Computed values

crystal	space group	case	theory	remark	result
W	Pm-3n, no. 223	Mn as a dilute alloying solute	DFT (r2SCAN)	it replaces W	solution energy E_sol (elemental solute reference) 0.48 eV; solute-induced volume change -3.9 Å³ per solute atom; μ_solute 2.8 μB
AlTi3N4	Pm-3m	(110) surface, ending in half a plane of Ti2N2 over AlTiN2	DFT (r2SCAN)	-	azimuthally averaged tensile surface stress 2.1 N/m
Ca2RuO4	Pbca	(010) surface, ending in O over Ca	DFT (r2SCAN)	-	azimuthally averaged tensile surface stress -0.3 N/m
Cu2CaS2	P-3m1, no. 164	Cu interstitial	hybrid DFT (HSE06)	-	transition level ε(+/0) measured from the VBM 2.31 eV; transition level ε(+/0) measured down from the CBM 0.11 eV
Pt2LaB2C	I4/mmm, no. 139	(001) slab, top layer B, then 2 Pt and, on the other side, top layer LaC, then B	DFT (r2SCAN)	-	averaged surface energy E_surf 1.81 J/m2; directionally averaged mean tensile surface stress f 1.0 N/m
PdCa2O4	Pbam, no. 55	(120) slab, top layer a half layer of Pd, then O	DFT (r2SCAN)	-	surface energy γ 1.53 J/m2
h-TiBaO3	-	Ti-site vacancy, Wyckoff position 4f (1/3, 2/3, 0.65)	r2SCAN with HSE06 band edges	The perfect crystal gains by a distortion that a defect or a carrier set off in another calculation, so it is probably unstable at 0 K, and these numbers are for the undistorted form	number of singly occupied orbitals in the +2 charge state 0.00; number of singly occupied orbitals in the +1 charge state 1; number of singly occupied orbitals in the 0 charge state 0.00; number of singly occupied orbitals in the -4 charge state 0.00
cubic Y2O3	Ia-3	interstitial Pd, in the growth that favours it most	r2SCAN with HSE06 band edges	further charges may be stable	defect formation energy E^f for a mid-gap Fermi level 3.73 eV
perovskite CrScO3	-	(100) slab, top layer 2 O, then ScO	r2SCAN+U	-	Δz of surface O (positive away from the slab center) -0.20 Å
ordered Ga0.875Al0.125Sb	F-43m, no. 216	(110) slab, top layer Ga3AlSb4, then Ga4Sb4 and, on the other side, top layer Ga4Sb4, then Ga3AlSb4	r2SCAN+rVV10	-	averaged surface energy E_surf 0.70 J/m2; directionally averaged mean tensile surface stress f 0.5 N/m
C9H8MnO6	P2_1, no. 4	(001) slab, top layer 2 H (out of C2H3), then 2 C (out of C2H), CH, C, H (out of C2H), C2H (out of C2H3) and CHO, from the bulk band edges	hybrid DFT (HSE06)	-	VBM depth below vacuum 5.32 eV
U2MnN3	Immm, no. 71	-	DFT (r2SCAN)	-	formation energy per atom -1.39 eV per atom